## K3 N1 in P6_3/mcm, hexagonal
vdW-DF2 results
density of states N(E) averaged over approximately EF ± 0.4 eV: 0.866 states/eV per atom